Calculated properties

r2SCAN with HSE06 band edges gives a gadolinium-for-indium substitution (Gd_In) in ordered In0.125Al0.875N [No. 8] (atomically ordered alloy, each species in equilibrium with its pure elemental phase) (remark: the guest's 4f shell is frozen; not checked against measurements) a formation energy with the Fermi level at midgap of -1.53 eV and a thermodynamically stable charge state at EF = E_VBM + Eg/2 of 0.00 e. r2SCAN with HSE06 band edges gives a tungsten-for-zirconium substitution (W_Zr) in ordered Hf0.5Zr0.5O2 [No. 4] (atomically ordered alloy, each species in equilibrium with its pure elemental phase) (remark: not checked against measurements) a formation energy with the Fermi level at midgap of 5.17 eV and a thermodynamically stable charge state at EF = E_VBM + Eg/2 of 2 e. HSE06 gives an indium-for-aluminum substitution (In_Al) in Al3YN4 [No. 8] (ordered alloy, Wyckoff position 2a, coordinated by 4 N at an average distance of 1.96 Å, chemical potentials referenced to the elemental phases) (remark: a lower state may be missing; not checked against measurements) a formation energy with the Fermi level at midgap of 2.52 eV, a thermodynamically stable charge state at EF = E_VBM + Eg/2 of 0.00 e, an E_f(q = 0, EF = E_VBM) of 2.52 eV and an E_f(q = -2, EF = E_VBM) of 9.71 eV. rev-vdW-DF2 with HSE06 band edges predicts that interstitial Ni in 2H-WS2 [P63/mmc] (with the pure elements as reservoirs) (remark: a lower state may be missing; not checked against measurements) has a formation energy with the Fermi level at midgap of 0.67 eV and a thermodynamically stable charge state at EF = E_VBM + Eg/2 of 0.00 e. HSE06 predicts that substitutional silicon (Si_Te) in trigonal Te [No. 152] (chemical potentials referenced to the elemental phases) (remark: an unsure finite-size correction; not checked against measurements) has a formation energy with the Fermi level at midgap of 0.86 eV, a thermodynamically stable charge state at EF = E_VBM + Eg/2 of -2 e and an E_f(q = -2, EF = E_VBM) of 1.58 eV. rev-vdW-DF2 with HSE06 band edges predicts that P on Ge's site in rutile GeO2 [P42/mnm] (with the pure elements as reservoirs) (remark: not checked against measurements) has a formation energy with the Fermi level at midgap of -0.90 eV and a thermodynamically stable charge state at EF = E_VBM + Eg/2 of 1 e. r2SCAN with HSE06 band edges gives an erbium-for-titanium substitution (Er_Ti) in anatase TiO2 [No. 141] (chemical potentials referenced to the elemental phases) (remark: the guest's 4f shell is frozen; not checked against measurements) a formation energy with the Fermi level at midgap of 1.49 eV and a thermodynamically stable charge state at EF = E_VBM + Eg/2 of -1 e. r2SCAN with HSE06 band edges predicts that W on Zr's site in Pb2ZrTiO6 [R3m] (with the pure elements as reservoirs) (remark: not checked against measurements) has a formation energy with the Fermi level at midgap of 3.07 eV and a thermodynamically stable charge state at EF = E_VBM + Eg/2 of 2 e. r2SCAN with HSE06 band edges predicts that a sulfur-for-oxygen substitution (S_O) in α-TeO2 (chemical potentials referenced to the elemental phases) (remark: not checked against measurements) has a formation energy with the Fermi level at midgap of 2.74 eV and a thermodynamically stable charge state at EF = E_VBM + Eg/2 of 0.00 e. HSE06 gives a selenium-for-carbon substitution (Se_C) in β-SiC (chemical potentials referenced to the elemental phases) (remark: not checked against measurements) a formation energy with the Fermi level at midgap of 2.37 eV, a thermodynamically stable charge state at EF = E_VBM + Eg/2 of 2 e, an E_f(q = +2, EF = E_VBM) of 0.14 eV, an E_f(q = +1, EF = E_VBM) of 2.04 eV and an E_f(q = 0, EF = E_VBM) of 4.23 eV. rev-vdW-DF2 with HSE06 band edges gives interstitial fluorine (F_i) in zinc-blende CdS [No. 216] (chemical potentials referenced to the elemental phases) (remark: a lower state may be missing; not checked against measurements) a formation energy with the Fermi level at midgap of -1.89 eV and a thermodynamically stable charge state at EF = E_VBM + Eg/2 of -1 e. rev-vdW-DF2 with HSE06 band edges gives a hydrogen-for-oxygen substitution (H_O) in sinoite (Si2ON2) (chemical potentials referenced to the elemental phases) (remark: not checked against measurements) a formation energy with the Fermi level at midgap of 6.25 eV and a thermodynamically stable charge state at EF = E_VBM + Eg/2 of 1 e.